{"formula": "AlCTi3", "sg": "R-3m", "case": "Cl replacing C (Cl(C)), 1 in every 7 substituted", "xc": "BEEF-vdW", "remark": "doubtful: it includes the strain energy of another functional's geometry", "substitution energy [eV]": 2.9}
{"formula": "CMoNTi", "sg": "P63mc", "xc": "r2SCAN-L", "density of states within about 0.4 eV of the Fermi level [states/eV per atom]": 0.472, "spin polarisation near the Fermi level [%]": -3.06, "largest spin moment on one atom [μB]": 0.569}
{"formula": "In3Rh", "sg": "Pnma", "xc": "PET-OMat-S (machine-learned potential)", "formation energy [eV per atom]": -0.3}
{"formula": "Ir4Si4Ta3Zr", "sg": "Pm", "case": "neutral Ta vacancy (V(Ta)) (next to 6 Ir, 5 Si, 2 Ta and 2 Zr), 24 atoms per supercell", "xc": "r2SCAN+D3(BJ)", "density of states within about 0.4 eV of the Fermi level [states/eV per atom]": 0.470}
{"formula": "Cd4Hg2SSeTe4", "sg": "C222", "xc": "Stillinger-Weber (force field)", "shear modulus (Hill average) [GPa]": 21.11, "Young's modulus (Hill average) [GPa]": 55.02, "highest zone-centre vibration of the computed cell [cm⁻¹]": 337.8, "energy of mixing from Cd2HgSTe2 and Cd2HgSeTe2 in the I-4m2 structure [meV/atom]": -0.506, "Poisson's ratio (Hill average)": 0.303, "longitudinal speed of sound in a polycrystal [km/s]": 3.381}
{"formula": "M-yttrium tantalate", "sg": "C2/c", "case": "Cu replacing Ta (Cu(Ta)), x_Cu = 25%", "xc": "HSE12s", "remark": "doubtful: the cells may differ in a second way, such as a distortion that only some of them made, so their differences needn't come from the stated change", "theoretical gap between filled and empty levels [eV]": 2.593}
{"formula": "tricopper silicide", "sg": "P63/mmc", "case": "(0001) surface, 4.1 Å thin film", "xc": "HSE06", "theoretical band gap [eV]": 0.0}
{"formula": "PbSe2Sn", "sg": "R-3m", "case": "Br replacing Se (Br(Se)) (next to 6 Pb), 1 in every 16 substituted", "xc": "r2SCAN", "substitution energy [eV]": 0.1}
{"formula": "Ta6WMo5", "sg": "C2/m", "case": "Hf substituting for Mo (site 3 of 3), 1 in 10", "xc": "HSE06", "density of states within about 0.4 eV of the Fermi level [states/eV per atom]": 0.648}
{"formula": "Cd4HgO5", "sg": "C2/m", "case": "(100) surface, 19.3 Å thin film", "xc": "r2SCAN", "density of states within about 0.2 eV of the Fermi level [states/eV per atom]": 0.058}
{"formula": "indium(III) nitride", "sg": "I4/mmm", "case": "neutral In vacancy (V(In)), 32-atom supercell at -2.4% equibiaxial strain parallel to (001), In-rich growth conditions", "xc": "PBEsol", "formation energy [eV]": 3.8}
{"formula": "TlAu3O6", "sg": "C2/m", "case": "neutral Tl interstitial, 30-atom cell, from the pure elements", "xc": "r2SCAN+D3(BJ)", "formation energy [eV]": 2.3}
{"formula": "Zr5Sb3Se", "sg": "P63/mcm", "case": "P substituting for Se, 1 in 4", "xc": "PBEsol", "density of states within about 0.4 eV of the Fermi level [states/eV per atom]": 0.579}
{"formula": "Ni2ScTi", "sg": "P4/mmm", "case": "Pt replacing Ni (Pt(Ni)), x_Pt = 25%", "xc": "SCAN", "density of states within about 0.4 eV of the Fermi level [states/eV per atom]": 0.801}
{"formula": "CoNi2Pt2Si4", "sg": "P3m1", "case": "(11-20) surface, 7.8 Å thin film", "xc": "PBEsol", "density of states within about 0.2 eV of the Fermi level [states/eV per atom]": 0.647}
{"formula": "BaP2RhRu", "sg": "I-4m2", "xc": "LDA", "remark": "doubtful: it includes the strain energy of another functional's geometry", "formation energy [eV per atom]": -1.0}